formula & system & theory & remark & quadrupole coupling C_Q of ¹⁷O [MHz] \\
\hline
melt-quenched amorphous InGaZnO₄ (quench rate 270 K/ps) & O atom (bonded to 2 In and 1 Ga; 3.90 Å from the defect) at an O vacancy holding one H (charge +1; as H on metal; the missing O was bonded to 1 In and 2 Zn; nearest metals Zn at 1.8 Å, In at 2.2 Å, Zn at 2.3 Å, In at 2.8 Å and Ga at 3.1 Å) & HSE06 on r2SCAN geometries & such values missed their lab check; a learned potential made the glass; includes a lasting rearrangement of the glass & 4.04 \\